fluorine interstitial close to the amorphous Al<sub>2</sub>O<sub>3</sub>/amorphous InGaZn<sub>4</sub>O<sub>7</sub> interface (3.7 Å into the amorphous Al2O3 from interface 1, bonded to 1 Al at charge +1, bonded to 2 Al at charge -1) was studied in DFT-HSE06 (remark: one site in one model; the glass itself may hold the carrier; includes a wider rearrangement of the stack; involves a charge at which the stack's own anions bond to each other; the defect moves or rebonds away from this site; its depth differs with its charge; this method missed its lab check), where its +1/-1 trap level above the valence band edge of amorphous InGaZn<sub>4</sub>O<sub>7</sub> equals 0.90 eV, its E<sub>CBM</sub>(a-InGaZn<sub>4</sub>O<sub>7</sub>) − ε(+1/-1) equals 1.57 eV, its +1/-1 trap level above the valence band edge of amorphous Al<sub>2</sub>O<sub>3</sub> equals 0.96 eV and its E<sub>CBM</sub>(a-Al<sub>2</sub>O<sub>3</sub>) − ε(+1/-1) equals 4.47 eV.